{"formula": "Ga6S2Se3", "sg": "C2/m, monoclinic", "xc": "PBEsol", "N(E) within ~0.4 eV of EF [states/eV per atom]": 0.327}
{"formula": "C5Ge2Si3", "sg": "P1, triclinic", "case": "In substitutional on Ge (next to 1 C), substitution level 1/8", "xc": "vdW-DF3-opt2", "N(E) within ~0.4 eV of EF [states/eV per atom]": 0.101}
{"formula": "IrRh8(001) surface", "sg": "I4/mmm, tetragonal", "case": "d_slab = 3.8 Å", "xc": "r2SCAN", "mean nearest-neighbor separation [angstrom]": 2.554, "distance between the top and bottom atomic planes of the slab [angstrom]": 1.844, "shortest interatomic distance [angstrom]": 2.525}
{"formula": "Se4Ta5", "sg": "I4/m, tetragonal", "xc": "PET-MAD-S 1.6 (machine-learned potential)", "B0 [GPa]": 131}
{"formula": "Br3Ru", "sg": "P63/mcm, hexagonal", "case": "neutral vacancy on the Br sublattice, supercell size: 24 atoms, chemical potential limit: Ru-rich", "xc": "rVV10", "ΔEf [eV]": 1.64}
{"formula": "In5S8", "sg": "I-4m2, tetragonal", "case": "neutral vacancy on the S sublattice (4-fold site), supercell size: 26 atoms", "xc": "r²SCAN+D3(BJ)-ATM+SOC", "N(E) within ~0.4 eV of EF [states/eV per atom]": 0.082}
{"formula": "AgRh2Se4", "sg": "I41/amd, tetragonal", "case": "neutral Rh self-interstitial, supercell size: 28 atoms", "xc": "HSE12", "N(E) within ~0.4 eV of EF [states/eV per atom]": 0.221}
{"formula": "Li2NiO2(0001) surface", "sg": "P-3m1, trigonal", "case": "d_slab = 9.9 Å", "xc": "PBEsol+U", "magnetic moment [μB/atom]": 0.40}